First-principles data

Σ9 (552)/(1̄1̄2)[11̄0] asymmetric tilt grain boundary in bcc Ta by r²SCAN (remark: not checked against measurements) => work of cleaving the perfect crystal on the boundary's planes 5.73 J/m²